Calculated properties

amorphous InGaZnO4 (cooled at 270 K/ps), O atom (neighbours Zn at 1.88 Å (which has 4 O), Zn at 1.97 Å (3 O), Zn at 1.98 Å (4 O), Zn at 2.05 Å (4 O); 2.69 Å from the defect) at an O vacancy holding one H (charge -1; as H on metal; the missing O was bonded to 1 In, 1 Ga and 2 Zn; nearest metals Ga at 1.7 Å, Zn at 1.9 Å, In at 2.1 Å, Zn at 2.2 Å and Zn at 3.4 Å) by DFT (r2SCAN) (remark: not checked against measurements; a learned potential made the glass; metals trap two of the electrons, and in HSE06 such forms are almost never as stable as charge +1; without the cell's charged background, about 0.2 eV higher per unit of positive charge; with the core hole its sign may differ) → initial-state chemical shift of the O 1s binding energy from its mean in the defect-free film 0.06 eV, initial-state ΔBE(O 1s) vs. the same atom without the defect -0.39 eV
non-crystalline In–Ga–Zn oxide with [In]:[Ga]:[Zn] = 3:1:1, O atom (bonded to 1 In and 2 Ga; 2.30 Å from the defect) at interstitial H (charge -1; as a hydroxyl; nearest metals Ga at 2.4 Å, In at 2.5 Å, In at 2.6 Å, Ga at 2.9 Å and In at 3.1 Å) by DFT (r2SCAN) (remark: not checked against measurements; a learned potential made the glass; it may ionize in a larger cell; metals trap two of the electrons, and in HSE06 such forms are almost never as stable as charge +1; includes a lasting rearrangement of the glass; without the cell's charged background, about 0.2 eV higher per unit of positive charge; with the core hole its sign may differ) → initial-state chemical shift of the O 1s binding energy from its mean in the defect-free film -0.35 eV, initial-state ΔBE(O 1s) vs. the same atom without the defect -0.01 eV
a-InGaO (In:Ga = 1:2), O atom (bonded to 2 In and 1 Ga; 3.10 Å from the defect) at an O vacancy (charge 0; the missing O was bonded to 1 In and 2 Ga; nearest metals Ga at 1.5 Å, In at 1.5 Å, Ga at 2.5 Å, Ga at 3.3 Å and In at 3.4 Å) by DFT (r2SCAN) (remark: not checked against measurements; a learned potential made the glass; with the core hole its sign may differ) → initial-state chemical shift of the O 1s binding energy from its mean in the defect-free film 0.14 eV, initial-state ΔBE(O 1s) vs. the same atom without the defect 0.08 eV
amorphous In-Zn oxide (In:Zn = 5:1), O atom (bonded to 2 In and 1 Zn; 3.07 Å from the defect) at an O vacancy (charge 0; the missing O was bonded to 3 In; nearest metals In at 1.6 Å, In at 1.9 Å, In at 2.1 Å, In at 3.6 Å and In at 3.6 Å) by DFT (r2SCAN) (remark: not checked against measurements; a learned potential made the glass; with the core hole its sign may differ) → initial-state chemical shift of the O 1s binding energy from its mean in the defect-free film -0.31 eV, initial-state ΔBE(O 1s) vs. the same atom without the defect 0.15 eV
a-InGaO (In:Ga = 2:1), O atom (bonded to 2 In and 1 Ga; 1.61 Å from the defect) at an O vacancy (charge +2; the missing O was bonded to 3 In; nearest metals In at 1.8 Å, In at 2.1 Å, In at 2.5 Å, In at 3.3 Å and Ga at 3.3 Å) by DFT (r2SCAN) (remark: not checked against measurements; a learned potential made the glass; includes a lasting rearrangement of the glass; without the cell's charged background, about 0.2 eV higher per unit of positive charge; with the core hole its sign may differ) → initial-state chemical shift of the O 1s binding energy from its mean in the defect-free film -0.13 eV, initial-state ΔBE(O 1s) vs. the same atom without the defect 0.36 eV
non-crystalline In–Ga–Zn oxide with [In]:[Ga]:[Zn] = 1:2:1, O atom (bonded to 1 In and 2 Ga; 3.48 Å from the defect) at an O vacancy holding one H (charge -1; as H on metal; the missing O was bonded to 2 In and 1 Ga; nearest metals Zn at 1.6 Å, Ga at 1.7 Å, In at 2.3 Å, In at 2.5 Å and In at 3.7 Å) by DFT (r2SCAN) (remark: not checked against measurements; a learned potential made the glass; metals trap two of the electrons, and in HSE06 such forms are almost never as stable as charge +1; without the cell's charged background, about 0.2 eV higher per unit of positive charge; with the core hole its sign may differ) → initial-state chemical shift of the O 1s binding energy from its mean in the defect-free film -0.13 eV, initial-state ΔBE(O 1s) vs. the same atom without the defect 0.12 eV
amorphous Ga-Zn oxide (Ga:Zn = 1:5), O atom (bonded to 4 Zn; 2.61 Å from the defect) at interstitial H (charge -1; as H on metal; nearest metals Zn at 1.6 Å, Zn at 1.8 Å, Zn at 3.1 Å, Zn at 3.2 Å and Ga at 3.3 Å) by DFT (r2SCAN) (remark: not checked against measurements; a learned potential made the glass; usually not the lowest form at this charge; without the cell's charged background, about 0.2 eV higher per unit of positive charge; with the core hole its sign may differ) → initial-state chemical shift of the O 1s binding energy from its mean in the defect-free film -0.61 eV, initial-state ΔBE(O 1s) vs. the same atom without the defect -0.37 eV
non-crystalline In–Ga–Zn oxide with [In]:[Ga]:[Zn] = 1:4:1, O atom (bonded to 2 In and 1 Ga; to 2 In and 2 Ga without the defect; 2.84 Å from the defect) at interstitial H (charge -1; as H on metal; nearest metals Ga at 1.8 Å, In at 1.9 Å, Ga at 2.2 Å, Ga at 3.2 Å and Ga at 3.3 Å) by DFT (r2SCAN) (remark: not checked against measurements; a learned potential made the glass; usually not the lowest form at this charge; includes a lasting rearrangement of the glass; without the cell's charged background, about 0.2 eV higher per unit of positive charge; with the core hole its sign may differ) → initial-state chemical shift of the O 1s binding energy from its mean in the defect-free film -0.40 eV, initial-state ΔBE(O 1s) vs. the same atom without the defect -0.22 eV
non-crystalline In–Ga–Zn oxide with [In]:[Ga]:[Zn] = 2:1:3, O atom (bonded to 1 In and 2 Ga; 2.64 Å from the defect) at interstitial H (charge +1; as a hydroxyl; nearest metals Zn at 2.3 Å, Ga at 2.5 Å, Ga at 2.6 Å, In at 2.6 Å and In at 2.9 Å) by DFT (r2SCAN) (remark: not checked against measurements; a learned potential made the glass; without the cell's charged background, about 0.2 eV higher per unit of positive charge; with the core hole its sign may differ) → initial-state chemical shift of the O 1s binding energy from its mean in the defect-free film 0.02 eV, initial-state ΔBE(O 1s) vs. the same atom without the defect 0.14 eV
non-crystalline In–Ga–Zn oxide with [In]:[Ga]:[Zn] = 2:3:1, O atom (bonded to 2 In and 1 Ga; 2.74 Å from the defect) at an O vacancy (charge +2; the missing O was bonded to 2 In and 2 Ga; nearest metals Ga at 2.2 Å, In at 2.4 Å, In at 2.5 Å, Ga at 3.0 Å and Ga at 3.3 Å) by DFT (r2SCAN) (remark: not checked against measurements; a learned potential made the glass; without the cell's charged background, about 0.2 eV higher per unit of positive charge; with the core hole its sign may differ) → initial-state chemical shift of the O 1s binding energy from its mean in the defect-free film -0.20 eV, initial-state ΔBE(O 1s) vs. the same atom without the defect 0.18 eV
non-crystalline In–Ga–Zn oxide with [In]:[Ga]:[Zn] = 2:1:1, O atom (bonded to 4 In; 3.11 Å from the defect) at an O vacancy with one H 2.6 Å away (charge -1; as H on metal; the missing O was bonded to 3 In; the metals nearest to the vacant site are In at 1.7 Å, In at 1.8 Å, In at 2.3 Å, In at 3.1 Å and Ga at 3.4 Å) by DFT (r2SCAN) (remark: not checked against measurements; a learned potential made the glass; it may ionize in a larger cell; metals trap two of the electrons, and in HSE06 such forms are almost never as stable as charge +1; without the cell's charged background, about 0.2 eV higher per unit of positive charge; with the core hole its sign may differ) → initial-state chemical shift of the O 1s binding energy from its mean in the defect-free film -0.31 eV, initial-state ΔBE(O 1s) vs. the same atom without the defect -0.07 eV
non-crystalline In–Ga–Zn oxide with [In]:[Ga]:[Zn] = 1:1:4, O atom (bonded to 1 In and 2 Zn; 2.94 Å from the defect) at an O vacancy holding one H (charge -1; as H on metal; the missing O was bonded to 1 Ga and 2 Zn; nearest metals Ga at 1.6 Å, Zn at 1.7 Å, Zn at 2.3 Å, Zn at 3.1 Å and Zn at 3.2 Å) by DFT (r2SCAN) (remark: not checked against measurements; a learned potential made the glass; metals trap two of the electrons, and in HSE06 such forms are almost never as stable as charge +1; without the cell's charged background, about 0.2 eV higher per unit of positive charge; with the core hole its sign may differ) → initial-state chemical shift of the O 1s binding energy from its mean in the defect-free film -0.08 eV, initial-state ΔBE(O 1s) vs. the same atom without the defect -0.01 eV
amorphous Ga-Zn oxide (Ga:Zn = 2:1), O atom (bonded to 3 Ga; 3.14 Å from the defect) at interstitial H (charge -1; as H on metal; nearest metals Ga at 1.6 Å, Ga at 3.3 Å, Ga at 3.4 Å, Ga at 3.5 Å and Ga at 3.5 Å) by DFT (r2SCAN) (remark: not checked against measurements; a learned potential made the glass; usually not the lowest form at this charge; without the cell's charged background, about 0.2 eV higher per unit of positive charge; with the core hole its sign may differ) → initial-state chemical shift of the O 1s binding energy from its mean in the defect-free film 0.11 eV, initial-state ΔBE(O 1s) vs. the same atom without the defect -0.15 eV
a-GaZnO (Ga:Zn = 1:2), O atom (bonded to 4 Zn; 2.81 Å from the defect) at an O vacancy (charge 0; the missing O was bonded to 1 Ga and 3 Zn; nearest metals Zn at 1.4 Å, Ga at 1.7 Å, Zn at 1.9 Å, Zn at 2.4 Å and Zn at 3.4 Å) by DFT (r2SCAN) (remark: not checked against measurements; a learned potential made the glass; with the core hole its sign may differ) → initial-state chemical shift of the O 1s binding energy from its mean in the defect-free film -0.12 eV, initial-state ΔBE(O 1s) vs. the same atom without the defect 0.31 eV
non-crystalline In–Ga–Zn oxide with [In]:[Ga]:[Zn] = 1:3:6, O atom (bonded to 1 Ga and 3 Zn; 3.33 Å from the defect) at an O vacancy holding one H (charge +1; as H on metal; the missing O was bonded to 1 Ga and 3 Zn; nearest metals Ga at 1.8 Å, Zn at 2.0 Å, Zn at 2.3 Å, Zn at 2.8 Å and Ga at 3.4 Å) by DFT (r2SCAN) (remark: not checked against measurements; a learned potential made the glass; without the cell's charged background, about 0.2 eV higher per unit of positive charge; with the core hole its sign may differ) → initial-state chemical shift of the O 1s binding energy from its mean in the defect-free film 0.60 eV, initial-state ΔBE(O 1s) vs. the same atom without the defect -0.08 eV
amorphous In-Ga oxide (In:Ga = 1:1), O atom (bonded to 3 In; 3.82 Å from the defect) at an O vacancy (charge +2; the missing O was bonded to 3 In and 1 Ga; nearest metals In at 2.4 Å, In at 2.4 Å, Ga at 2.5 Å, In at 2.6 Å and Ga at 3.1 Å) by DFT (r2SCAN) (remark: not checked against measurements; a learned potential made the glass; includes a lasting rearrangement of the glass; without the cell's charged background, about 0.2 eV higher per unit of positive charge; with the core hole its sign may differ) → initial-state chemical shift of the O 1s binding energy from its mean in the defect-free film 0.10 eV, initial-state ΔBE(O 1s) vs. the same atom without the defect 0.04 eV
amorphous In-Ga oxide (In:Ga = 1:5), O atom (bonded to 3 Ga; 3.51 Å from the defect) at interstitial H (charge +1; as a hydroxyl; nearest metals Ga at 2.4 Å, Ga at 2.5 Å, Ga at 2.6 Å, Ga at 3.0 Å and Ga at 3.4 Å) by DFT (r2SCAN) (remark: not checked against measurements; a learned potential made the glass; without the cell's charged background, about 0.2 eV higher per unit of positive charge; with the core hole its sign may differ) → initial-state chemical shift of the O 1s binding energy from its mean in the defect-free film -0.38 eV, initial-state ΔBE(O 1s) vs. the same atom without the defect 0.04 eV
non-crystalline In–Ga–Zn oxide with [In]:[Ga]:[Zn] = 5:1:3, O atom (neighbours Zn at 2.01 Å (which has 4 O), In at 2.09 Å (5 O), Zn at 2.15 Å (5 O), In at 2.15 Å (5 O); 2.88 Å from the defect) at interstitial H (charge -1; as H on metal; nearest metals In at 1.8 Å, In at 1.9 Å, Zn at 2.8 Å, Ga at 2.9 Å and Zn at 3.2 Å) by DFT (r2SCAN) (remark: not checked against measurements; a learned potential made the glass; usually not the lowest form at this charge; without the cell's charged background, about 0.2 eV higher per unit of positive charge; with the core hole its sign may differ) → initial-state chemical shift of the O 1s binding energy from its mean in the defect-free film -0.27 eV, initial-state ΔBE(O 1s) vs. the same atom without the defect 0.27 eV
non-crystalline In–Ga–Zn oxide with [In]:[Ga]:[Zn] = 1:1:2, O atom (bonded to 1 Ga and 2 Zn; to 1 In, 1 Ga and 2 Zn without the defect; 2.88 Å from the defect) at an O vacancy with one H 4.3 Å away (charge -1; as H on metal; the missing O was bonded to 2 In and 2 Zn; the metals nearest to the vacant site are In at 1.7 Å, Zn at 1.9 Å, Zn at 2.0 Å, Zn at 2.6 Å and Zn at 3.3 Å) by DFT (r2SCAN) (remark: not checked against measurements; a learned potential made the glass; it may ionize in a larger cell; metals trap two of the electrons, and in HSE06 such forms are almost never as stable as charge +1; includes a lasting rearrangement of the glass; without the cell's charged background, about 0.2 eV higher per unit of positive charge; with the core hole its sign may differ) → initial-state chemical shift of the O 1s binding energy from its mean in the defect-free film -0.12 eV, initial-state ΔBE(O 1s) vs. the same atom without the defect -0.35 eV
a-GaZnO (Ga:Zn = 1:1), O atom (bonded to 1 Ga and 3 Zn; 3.64 Å from the defect) at interstitial H (charge -1; as a hydroxyl; nearest metals Zn at 2.4 Å, Zn at 2.4 Å, Zn at 2.6 Å, Zn at 2.7 Å and Zn at 3.2 Å) by DFT (r2SCAN) (remark: not checked against measurements; a learned potential made the glass; metals trap two of the electrons; includes a lasting rearrangement of the glass; without the cell's charged background, about 0.2 eV higher per unit of positive charge; with the core hole its sign may differ) → initial-state chemical shift of the O 1s binding energy from its mean in the defect-free film 0.30 eV, initial-state ΔBE(O 1s) vs. the same atom without the defect 0.05 eV
a-InZnO (In:Zn = 2:1), O atom (bonded to 4 In; to 3 In without the defect; 3.92 Å from the defect) at an O vacancy (charge 0; the missing O was bonded to 3 In and 1 Zn; nearest metals Zn at 1.8 Å, In at 1.8 Å, In at 2.5 Å, In at 2.7 Å and Zn at 3.8 Å) by DFT (r2SCAN) (remark: not checked against measurements; a learned potential made the glass; with the core hole its sign may differ) → initial-state chemical shift of the O 1s binding energy from its mean in the defect-free film -0.16 eV, initial-state ΔBE(O 1s) vs. the same atom without the defect 0.09 eV
a-InGaO (In:Ga = 3:1), O atom (bonded to 3 In; 2.55 Å from the defect) at an O vacancy with one H 2.3 Å away (charge -1; as H on metal; the missing O was bonded to 4 In; the metals nearest to the vacant site are Ga at 1.6 Å, In at 2.2 Å, In at 2.3 Å, In at 2.6 Å and In at 3.7 Å) by DFT (r2SCAN) (remark: not checked against measurements; a learned potential made the glass; it may ionize in a larger cell; metals trap two of the electrons, and in HSE06 such forms are almost never as stable as charge +1; without the cell's charged background, about 0.2 eV higher per unit of positive charge; with the core hole its sign may differ) → initial-state chemical shift of the O 1s binding energy from its mean in the defect-free film -0.70 eV, initial-state ΔBE(O 1s) vs. the same atom without the defect -0.22 eV
amorphous In-Zn oxide (In:Zn = 1:2), O atom (bonded to 3 In; 3.75 Å from the defect) at interstitial H (charge -1; as a hydroxyl; nearest metals Zn at 2.4 Å, Zn at 2.5 Å, Zn at 2.5 Å, Zn at 2.5 Å and In at 3.1 Å) by DFT (r2SCAN) (remark: not checked against measurements; a learned potential made the glass; it may ionize in a larger cell; metals trap two of the electrons, and in HSE06 such forms are almost never as stable as charge +1; includes a lasting rearrangement of the glass; without the cell's charged background, about 0.2 eV higher per unit of positive charge; with the core hole its sign may differ) → initial-state chemical shift of the O 1s binding energy from its mean in the defect-free film -0.22 eV, initial-state ΔBE(O 1s) vs. the same atom without the defect 0.04 eV
amorphous Ga2O3, O atom (bonded to 3 Ga; 3.00 Å from the defect) at interstitial H (charge -1; as H on metal; nearest metals Ga at 1.7 Å, Ga at 1.9 Å, Ga at 2.8 Å, Ga at 3.2 Å and Ga at 3.3 Å) by DFT (r2SCAN) (remark: not checked against measurements; a learned potential made the glass; usually not the lowest form at this charge; without the cell's charged background, about 0.2 eV higher per unit of positive charge; with the core hole its sign may differ) → initial-state chemical shift of the O 1s binding energy from its mean in the defect-free film -0.32 eV, initial-state ΔBE(O 1s) vs. the same atom without the defect -0.10 eV
amorphous In-Zn oxide (In:Zn = 1:5), O atom (bonded to 3 In and 1 Zn; 3.78 Å from the defect) at interstitial H (charge +1; as a hydroxyl; nearest metals Zn at 2.4 Å, Zn at 2.5 Å, Zn at 2.5 Å, Zn at 2.6 Å and Zn at 2.6 Å) by DFT (r2SCAN) (remark: not checked against measurements; a learned potential made the glass; includes a lasting rearrangement of the glass; without the cell's charged background, about 0.2 eV higher per unit of positive charge; with the core hole its sign may differ) → initial-state chemical shift of the O 1s binding energy from its mean in the defect-free film 0.34 eV, initial-state ΔBE(O 1s) vs. the same atom without the defect -0.13 eV
a-GaZnO (Ga:Zn = 5:1), O atom (bonded to 2 Ga and 1 Zn; 2.63 Å from the defect) at an O vacancy (charge 0; the missing O was bonded to 2 Ga and 1 Zn; nearest metals Ga at 1.4 Å, Ga at 1.6 Å, Zn at 2.3 Å, Ga at 2.8 Å and Ga at 3.2 Å) by DFT (r2SCAN) (remark: not checked against measurements; a learned potential made the glass; with the core hole its sign may differ) → initial-state chemical shift of the O 1s binding energy from its mean in the defect-free film -0.04 eV, initial-state ΔBE(O 1s) vs. the same atom without the defect 0.01 eV
non-crystalline In–Ga–Zn oxide with [In]:[Ga]:[Zn] = 5:1:6, O atom (bonded to 3 In and 1 Zn; 2.38 Å from the defect) at interstitial H (charge -1; as a hydroxyl; nearest metals Zn at 2.3 Å, In at 2.5 Å, Ga at 2.8 Å, In at 3.0 Å and Zn at 3.2 Å) by DFT (r2SCAN) (remark: not checked against measurements; a learned potential made the glass; it may ionize in a larger cell; metals trap two of the electrons, and in HSE06 such forms are almost never as stable as charge +1; includes a lasting rearrangement of the glass; without the cell's charged background, about 0.2 eV higher per unit of positive charge; with the core hole its sign may differ) → initial-state chemical shift of the O 1s binding energy from its mean in the defect-free film 0.00 eV, initial-state ΔBE(O 1s) vs. the same atom without the defect -0.12 eV